Crystal  System  Functional  Remark  Result
mixed OH/H termination of Si₀.₅Ge₀.₅(100), with OH on the dimer Si and H on the dimer Ge, on alternate sides of the row  etch step (*GeH)(*Si)2Si(OH) + H2O(g) → (*Si)2Si(OH)2 + *GeH2 (H2O breaking the Si-Ge dimer bond), at a site where one Si atom starts bonded to O at 1.66, Si at 2.35, Si at 2.37, Ge at 2.47 Å, 1.22 nm² cell  transition-state theory on ωB97M-V//r²SCAN+rVV10  r2SCAN+rVV10 missed its lab check on barriers; one random arrangement of the alloy  log10 r (r in s⁻¹ per free site) from the gas phase at 1 Torr, 25 °C -11.1; log10 r (r in s⁻¹ per free site) from the gas phase at 1 Torr, 250 °C -5.4; log10 r (r in s⁻¹ per free site) from the gas phase at 1 Torr, 600 °C -2.2; common logarithm of the elementary-step rate constant in s⁻¹ at 25 °C, referenced to the adsorbed state -10.3; common logarithm of the elementary-step rate constant in s⁻¹ at 250 °C, referenced to the adsorbed state -0.7; common logarithm of the elementary-step rate constant in s⁻¹ at 600 °C, referenced to the adsorbed state 4.4
hydrogen-covered germanium (001) 2×1 surface  reaction Si2H6(g) + H* → Si2H5* + H2(g) (exchange with a surface group; the molecule's Si atom gives one of its own H atoms to the leaving group, and takes the surface's) at a surface Sn atom next to Ge, 2.56 nm² cell  transition-state theory on ωB97M-V//r²SCAN+rVV10 with a CCSD(T) cluster correction  not checked against measurements  log10 r (r in s⁻¹ per free site), from the gas phase at 1 Torr and 300 °C -13.5; log10 r (r in s⁻¹ per free site), from the gas phase at 1 Torr and 400 °C -10.9; log10 r (r in s⁻¹ per free site), from the gas phase at 1 Torr and 500 °C -9.0; log k (base 10, s⁻¹) referenced to the adsorbed state, T = 300 °C -6.4; log k (base 10, s⁻¹) referenced to the adsorbed state, T = 400 °C -3.4; log k (base 10, s⁻¹) referenced to the adsorbed state, T = 500 °C -1.1
(100) silicon with a 2×1 dimer reconstruction and every dimer atom singly H-terminated  etch step Br2(g) → Br (held as an anion, near the surface but with no covalent bond to it) + Br (on a further Si and its neighbour Si), with the surface's Si-Si parted (the first reaction of Br2 near the Si-Si dimer bond of (*Si)2(*SiH)SiBr), 1.18 nm² cell  transition-state theory on RPBE//r²SCAN+rVV10  r2SCAN+rVV10 missed its lab check on barriers; another bond may react more easily  log₁₀ of the barrier-crossing rate (s⁻¹ per free site) from the gas phase at 25 °C and 1 Torr -9.3; log₁₀ of the barrier-crossing rate (s⁻¹ per free site) from the gas phase at 250 °C and 1 Torr -4.4; log₁₀ of the barrier-crossing rate (s⁻¹ per free site) from the gas phase at 600 °C and 1 Torr -1.6
amorphous SiO₂ surface with an F coverage of 4.1 nm⁻²  etch step (*O)SiF3 + Cl2(g) → *OCl + SiClF3(g) (Cl2 breaking the last Si-O back bond; once the site has reacted with 1 HF), at a site where one Si atom starts bonded to F at 1.56, F at 1.56, F at 1.57, O at 1.60 Å, 1.45 nm² cell  transition-state theory on RPBE//r²SCAN+rVV10  r2SCAN+rVV10 missed its lab check on barriers; a lower path may exist; one patch of a glass that a learned potential made; one site of one small amorphous model; the surface is metastable, as it has a lower form  log10 r (r in s⁻¹ per free site) from the gas phase at 1 Torr, 25 °C -58.7; log10 r (r in s⁻¹ per free site) from the gas phase at 1 Torr, 250 °C -32.5; log10 r (r in s⁻¹ per free site) from the gas phase at 1 Torr, 600 °C -18.5
clean α-MoO₃(010)  ligand transfer O* + POCl3 → O-POCl2* + Cl*, which hands Cl to a top Mo atom (originally bonded to 6 O), 1.29 nm² cell  transition-state theory on RPBE//r²SCAN+rVV10  not checked against measurements; the slab may be too thin  log10 r (r in s⁻¹ per free site) from the gas phase at 1 Torr, 150 °C -36.3; log10 r (r in s⁻¹ per free site) from the gas phase at 1 Torr, 250 °C -29.3; log10 r (r in s⁻¹ per free site) from the gas phase at 1 Torr, 350 °C -24.5
bare GaP(110)  etch step *PH + HF(g) → F (on 1 Ga) + *PH-H (HF splitting its H-F bond; once the site has reacted with 1 HF), 1.25 nm² cell  transition-state theory on RPBE//r²SCAN+rVV10  not checked against measurements; a higher saddle may lie on the way  log10 r (r in s⁻¹ per free site) from the gas phase at 1 Torr, 250 °C -2.8; log10 r (r in s⁻¹ per free site) from the gas phase at 1 Torr, 600 °C -0.5; common logarithm of the elementary-step rate constant in s⁻¹ at 25 °C, referenced to the adsorbed state -5.6; common logarithm of the elementary-step rate constant in s⁻¹ at 250 °C, referenced to the adsorbed state 2.4; common logarithm of the elementary-step rate constant in s⁻¹ at 600 °C, referenced to the adsorbed state 6.8
clean Ge(001)-2×1, strained by −1.5% in its plane  reaction SiH3CH3(g) → SiH2CH3* + H* (dissociative adsorption) at the two atoms of one dimer (bare Ge and bare Ge), 2.48 nm² cell  transition-state theory on HSE06-D3(BJ)//r²SCAN+rVV10  r2SCAN+rVV10 missed its lab check on barriers  log10 r (r in s⁻¹ per free site), from the gas phase at 1 Torr and 300 °C 0.6; log10 r (r in s⁻¹ per free site), from the gas phase at 1 Torr and 400 °C 0.8; log10 r (r in s⁻¹ per free site), from the gas phase at 1 Torr and 500 °C 1.0; log k (base 10, s⁻¹) referenced to the adsorbed state, T = 300 °C 6.0; log k (base 10, s⁻¹) referenced to the adsorbed state, T = 400 °C 6.9; log k (base 10, s⁻¹) referenced to the adsorbed state, T = 500 °C 7.6
4H-SiC(112̄0) with an adlayer of H  reaction AlCH3(g) + H* → AlH(CH3)* (insertion in a surface bond) at a surface Si atom, 1.07 nm² cell  transition-state theory on HSE06-D3(BJ)//r²SCAN+rVV10 with a CCSD(T) cluster correction  not checked against measurements  log10 of the barrier-crossing rate in s⁻¹ per vacant site from the gas phase at 1100 °C and 1 Torr 0.0; log10 of the barrier-crossing rate in s⁻¹ per vacant site from the gas phase at 1350 °C and 1 Torr 0.5; log10 of the barrier-crossing rate in s⁻¹ per vacant site from the gas phase at 1600 °C and 1 Torr 0.9; decadic logarithm of the unimolecular rate constant (s⁻¹) for reaction of the adsorbed complex at 1100 °C 7.2; decadic logarithm of the unimolecular rate constant (s⁻¹) for reaction of the adsorbed complex at 1350 °C 7.9; decadic logarithm of the unimolecular rate constant (s⁻¹) for reaction of the adsorbed complex at 1600 °C 8.5
β-Si₃N₄(0001) with F and NH coverages of 6.0 and 6.0 nm⁻²  etch step (*N)2SiF2 + CF4(g) → (*N)SiF3 + *N(CF3) (CF4 breaking the Si-N back bond; once the site has reacted with 1 HF; the site also has a dative bond to *NH2), 1.50 nm² cell  transition-state theory on HSE06-D3(BJ)//r²SCAN+rVV10  r2SCAN+rVV10 missed its lab check on barriers  log₁₀ of the barrier-crossing rate (s⁻¹ per free site) from the gas phase at 25 °C and 1 Torr -60.0; log₁₀ of the barrier-crossing rate (s⁻¹ per free site) from the gas phase at 250 °C and 1 Torr -33.7; log₁₀ of the barrier-crossing rate (s⁻¹ per free site) from the gas phase at 600 °C and 1 Torr -19.5; decadic logarithm of the barrier-crossing rate constant in s⁻¹ from the adsorbed state at 25 °C -51.6
hydroxylated α-Al2O3(0001), with 15.3 bridging OH per nm²  reaction O-AlMe2* + N2O → O-AlMe(OMe)* + N2 (oxidant's insertion; following O-H* + AlMe3 → O-AlMe2* + CH4; the grafted Al is bonded to one O and one OH of the surface), 1.37 nm² cell  transition-state theory on rev-vdW-DF2//r²SCAN+rVV10  not checked against measurements  log10 r (r in s⁻¹ per free site), from the gas phase at 1 Torr and 100 °C -11.9; log10 r (r in s⁻¹ per free site), from the gas phase at 1 Torr and 200 °C -8.9; log10 r (r in s⁻¹ per free site), from the gas phase at 1 Torr and 300 °C -6.8; log10 r (r in s⁻¹ per free site), from the gas phase at 1 Torr and 400 °C -5.4; log k (base 10, s⁻¹) referenced to the adsorbed state, T = 100 °C -6.0; log k (base 10, s⁻¹) referenced to the adsorbed state, T = 200 °C -2.2
otherwise clean GaN(112̄0) surface  reaction H2(g) + C2H5* → H* + C2H6(g) (exchange with a surface group; the molecule's H atom bonds to the surface group's C atom, and the rest of the molecule stays on the surface) at a surface Ga atom, a neighbouring N bears H, 1.14 nm² cell  transition-state theory on rev-vdW-DF2//r²SCAN+rVV10  not checked against measurements  log10 r (r in s⁻¹ per free site), from the gas phase at 1 Torr and 700 °C -1.8; log10 r (r in s⁻¹ per free site), from the gas phase at 1 Torr and 900 °C -0.9; log10 r (r in s⁻¹ per free site), from the gas phase at 1 Torr and 1100 °C -0.3
NH₂- and H-covered AlN(101̄0), each outermost Al bearing one NH₂ and each outermost N one H  reaction N-AlMe2* + NH2 → N-AlMe(NH2)* + Me (ligand's substitution by a radical; following N-H* + AlMe3 → N-AlMe2* + CH4; the grafted Al is bonded to one N and one NH2 of the surface), 0.93 nm² cell  transition-state theory on ωB97M-V//r²SCAN+rVV10  not checked against measurements  log10 r (r in s⁻¹ per free site), from the gas phase at 1 Torr and 100 °C -9.0; log10 r (r in s⁻¹ per free site), from the gas phase at 1 Torr and 200 °C -6.5; log10 r (r in s⁻¹ per free site), from the gas phase at 1 Torr and 300 °C -4.9; log10 r (r in s⁻¹ per free site), from the gas phase at 1 Torr and 400 °C -3.7; log k (base 10, s⁻¹) referenced to the adsorbed state, T = 100 °C -2.7; log k (base 10, s⁻¹) referenced to the adsorbed state, T = 200 °C 0.5
hydroxylated anatase TiO2(001), with 4.7 terminal OH per nm²  reaction OH* + phenol → OPh* + H2O (surface group's replacement), 1.28 nm² cell  transition-state theory on r²SCAN+rVV10  not checked against measurements; the products lie above the transition state  log10 r (r in s⁻¹ per free site), from the gas phase at 1 Torr and 200 °C 4.4; log10 r (r in s⁻¹ per free site), from the gas phase at 1 Torr and 300 °C 3.6; log10 r (r in s⁻¹ per free site), from the gas phase at 1 Torr and 400 °C 3.1; log k (base 10, s⁻¹) referenced to the adsorbed state, T = 100 °C 6.9; log k (base 10, s⁻¹) referenced to the adsorbed state, T = 200 °C 8.1; log k (base 10, s⁻¹) referenced to the adsorbed state, T = 300 °C 8.9
β-ZrF₄(100) slab with one ZrF₄ unit added  ligand transfer F* + HI → I* + HF, which hands I to the added Zr atom (originally bonded to 6 F), 1.54 nm² cell  transition-state theory on RPBE//r²SCAN+rVV10  r2SCAN+rVV10 missed its lab check on barriers; the products lie above the transition state  log10 r (r in s⁻¹ per free site) from the gas phase at 1 Torr, 150 °C -4.6; log10 r (r in s⁻¹ per free site) from the gas phase at 1 Torr, 250 °C -3.3; log10 r (r in s⁻¹ per free site) from the gas phase at 1 Torr, 350 °C -2.4
otherwise clean 2×2-reconstructed GaAs(111)A  reaction PH3(g) + Cl* → PH2* + HCl(g) (exchange with a surface group; the molecule's H atom bonds to the surface group's Cl atom, and the rest of the molecule stays on the surface) at a surface Ga atom, a neighbouring As bears H, 1.66 nm² cell  transition-state theory on ωB97M-V//r²SCAN+rVV10  not checked against measurements; the products lie above the transition state; the saddle may be that of another motion  log10 r (r in s⁻¹ per free site), from the gas phase at 1 Torr and 400 °C -4.6; log10 r (r in s⁻¹ per free site), from the gas phase at 1 Torr and 550 °C -3.1; log10 r (r in s⁻¹ per free site), from the gas phase at 1 Torr and 700 °C -2.0; log k (base 10, s⁻¹) referenced to the adsorbed state, T = 400 °C 1.0; log k (base 10, s⁻¹) referenced to the adsorbed state, T = 550 °C 3.2; log k (base 10, s⁻¹) referenced to the adsorbed state, T = 700 °C 4.8
NiCl₂ surface with (101̄4) orientation  ligand transfer Cl* + CH3COOH → CH3COO* + HCl, which hands CH3COO to a top Ni atom (originally bonded to 5 Cl), 1.44 nm² cell  transition-state theory on r²SCAN+rVV10  this method missed its lab check on barriers; the products lie above the transition state  log10 r (r in s⁻¹ per free site) from the gas phase at 1 Torr, 150 °C -0.1; log10 r (r in s⁻¹ per free site) from the gas phase at 1 Torr, 250 °C 0.1; log10 r (r in s⁻¹ per free site) from the gas phase at 1 Torr, 350 °C 0.2; common logarithm of the elementary-step rate constant in s⁻¹ at 150 °C, referenced to the adsorbed state 0.3; common logarithm of the elementary-step rate constant in s⁻¹ at 250 °C, referenced to the adsorbed state 2.7; common logarithm of the elementary-step rate constant in s⁻¹ at 350 °C, referenced to the adsorbed state 4.3
adsorbate-free zinc-blende ZnS(110) surface  etch step SOCl2(g) → Cl (on 1 Zn) + SOCl (on 1 S) (SOCl2 breaking its S-Cl bond), 1.22 nm² cell  transition-state theory on r²SCAN+rVV10  not checked against measurements; the saddle may be that of another motion  log10 r (r in s⁻¹ per free site) from the gas phase at 1 Torr, 250 °C 4.6; log10 r (r in s⁻¹ per free site) from the gas phase at 1 Torr, 600 °C 3.3; common logarithm of the elementary-step rate constant in s⁻¹ at 25 °C, referenced to the adsorbed state 7.6; common logarithm of the elementary-step rate constant in s⁻¹ at 250 °C, referenced to the adsorbed state 9.9; common logarithm of the elementary-step rate constant in s⁻¹ at 600 °C, referenced to the adsorbed state 11.1
clean GaAs(110)  reaction AsH3(g) → AsH2* + H* (dissociative adsorption; AsH2 goes to the Ga atom and H to the N atom) at two bonded surface atoms (bare Ga and bare N), 1.35 nm² cell  transition-state theory on RPBE//r²SCAN+rVV10  r2SCAN+rVV10 missed its lab check on barriers  log10 r (r in s⁻¹ per free site), from the gas phase at 1 Torr and 400 °C -2.6; log10 r (r in s⁻¹ per free site), from the gas phase at 1 Torr and 550 °C -1.5; log10 r (r in s⁻¹ per free site), from the gas phase at 1 Torr and 700 °C -0.8
fluorine-terminated rutile SnO₂(110) at 9.3 F nm⁻²  ligand transfer F* + HBr → Br* + HF, which hands Br to a top Sn atom (originally bonded to 5 O and 1 F), 1.29 nm² cell  transition-state theory on r²SCAN+rVV10  this method missed its lab check on barriers; sensitive to the slab's thickness  log10 r (r in s⁻¹ per free site) from the gas phase at 1 Torr, 150 °C -3.9; log10 r (r in s⁻¹ per free site) from the gas phase at 1 Torr, 250 °C -2.8; log10 r (r in s⁻¹ per free site) from the gas phase at 1 Torr, 350 °C -2.0; common logarithm of the elementary-step rate constant in s⁻¹ at 150 °C, referenced to the adsorbed state 1.8; common logarithm of the elementary-step rate constant in s⁻¹ at 250 °C, referenced to the adsorbed state 3.6; common logarithm of the elementary-step rate constant in s⁻¹ at 350 °C, referenced to the adsorbed state 4.8
diamond(100)(2×1) with each dimer atom capped by one H  etch step (*C)2(*CH)CH + H(g) → (*C)2CH2 + *CH• (H• breaking the C-C dimer bond), 1.01 nm² cell  transition-state theory on ωB97M-V//r²SCAN+rVV10  r2SCAN+rVV10 missed its lab check on barriers; semilocal DFT tends to lower or remove radicals' barriers  log10 r (r in s⁻¹ per free site) from the gas phase at 1 Torr, 25 °C -24.4; log10 r (r in s⁻¹ per free site) from the gas phase at 1 Torr, 250 °C -11.6; log10 r (r in s⁻¹ per free site) from the gas phase at 1 Torr, 600 °C -4.8
amorphous Si2N2O with 1.7 NH2, 3.4 OH and 3.4 NH per nm²  etch step (*NH)2(*O)SiF + HF(g) → (*NH)(*O)SiF2 + *NH2 (HF breaking the Si-N back bond, with a neighbouring group of the surface as the proton's relay), at a site where one Si atom starts bonded to F at 1.59, O at 1.64, N at 1.69, N at 1.71 Å, 1.18 nm² cell  transition-state theory on rev-vdW-DF2//r²SCAN+rVV10  r2SCAN+rVV10 missed its lab check on barriers; its edge-sharing tetrahedra may be unusually reactive; one patch of a glass that a learned potential made; one site of one small amorphous model; the surface is metastable, as it has a lower form  log10 r (r in s⁻¹ per free site) from the gas phase at 1 Torr, 250 °C -2.4; log10 r (r in s⁻¹ per free site) from the gas phase at 1 Torr, 600 °C -0.7; common logarithm of the elementary-step rate constant in s⁻¹ at 25 °C, referenced to the adsorbed state -10.3; common logarithm of the elementary-step rate constant in s⁻¹ at 250 °C, referenced to the adsorbed state -0.6; common logarithm of the elementary-step rate constant in s⁻¹ at 600 °C, referenced to the adsorbed state 4.6
bare TiO₂-terminated tetragonal SrTiO₃(001)  etch step CCl4(g) → CCl3 (on 2 Ti) + Cl (on 1 Ti), where the CCl3 is held only through its Cl, with no bond from its C to the surface (CCl4 breaking its C-Cl bond), 1.21 nm² cell  transition-state theory on rev-vdW-DF2//r²SCAN+rVV10  not checked against measurements; a spin crossing wasn't calculated; the saddle may be that of another motion  log10 r (r in s⁻¹ per free site) from the gas phase at 1 Torr, 25 °C -5.6; log10 r (r in s⁻¹ per free site) from the gas phase at 1 Torr, 250 °C -1.9; log10 r (r in s⁻¹ per free site) from the gas phase at 1 Torr, 600 °C 0.2; common logarithm of the elementary-step rate constant in s⁻¹ at 25 °C, referenced to the adsorbed state -2.8; common logarithm of the elementary-step rate constant in s⁻¹ at 250 °C, referenced to the adsorbed state 4.4; common logarithm of the elementary-step rate constant in s⁻¹ at 600 °C, referenced to the adsorbed state 8.2
clean Au(111)  etch step CH3Cl(g) → CH3 (on 1 Au) + Cl (on 3 Au) (CH3Cl breaking its C-Cl bond), 1.16 nm² cell  transition-state theory on rev-vdW-DF2//r²SCAN+rVV10  not checked against measurements  log10 r (r in s⁻¹ per free site) from the gas phase at 1 Torr, 25 °C -18.4; log10 r (r in s⁻¹ per free site) from the gas phase at 1 Torr, 250 °C -9.3; log10 r (r in s⁻¹ per free site) from the gas phase at 1 Torr, 600 °C -4.2; common logarithm of the elementary-step rate constant in s⁻¹ at 25 °C, referenced to the adsorbed state -13.1; common logarithm of the elementary-step rate constant in s⁻¹ at 250 °C, referenced to the adsorbed state -2.3; common logarithm of the elementary-step rate constant in s⁻¹ at 600 °C, referenced to the adsorbed state 3.5
fluorinated monoclinic ZrO2(-111), with 18.0 F per nm²  ligand transfer F* + SiCl4 → Cl* + SiFCl3, which hands Cl to a top Zr atom (originally bonded to 5 F and 3 O; already with 1 Cl in place of as many F), 1.33 nm² cell  transition-state theory on ωB97M-V//r²SCAN+rVV10  r2SCAN+rVV10 missed its lab check on barriers; a higher saddle may lie on the way; the products lie above the transition state; the starting surface has a lower form; the surface is metastable, as it has a lower form  log10 r (r in s⁻¹ per free site) from the gas phase at 1 Torr, 150 °C -8.0; log10 r (r in s⁻¹ per free site) from the gas phase at 1 Torr, 250 °C -6.4; log10 r (r in s⁻¹ per free site) from the gas phase at 1 Torr, 350 °C -5.3; common logarithm of the elementary-step rate constant in s⁻¹ at 150 °C, referenced to the adsorbed state -2.5; common logarithm of the elementary-step rate constant in s⁻¹ at 250 °C, referenced to the adsorbed state 0.1; common logarithm of the elementary-step rate constant in s⁻¹ at 350 °C, referenced to the adsorbed state 1.8
amorphous HfF₄  ligand transfer F* + SnCl4 → Cl* + SnFCl3, which hands Cl to a top Hf atom (originally bonded to 6 F), 1.39 nm² cell  transition-state theory on rev-vdW-DF2//r²SCAN+rVV10  r2SCAN+rVV10 missed its lab check on barriers; a higher saddle may lie on the way; a lower path may exist; one site of one small amorphous model; the products lie above the transition state  log10 r (r in s⁻¹ per free site) from the gas phase at 1 Torr, 150 °C 1.3; log10 r (r in s⁻¹ per free site) from the gas phase at 1 Torr, 250 °C 1.0; log10 r (r in s⁻¹ per free site) from the gas phase at 1 Torr, 350 °C 0.8; common logarithm of the elementary-step rate constant in s⁻¹ at 150 °C, referenced to the adsorbed state 8.2; common logarithm of the elementary-step rate constant in s⁻¹ at 250 °C, referenced to the adsorbed state 9.0; common logarithm of the elementary-step rate constant in s⁻¹ at 350 °C, referenced to the adsorbed state 9.5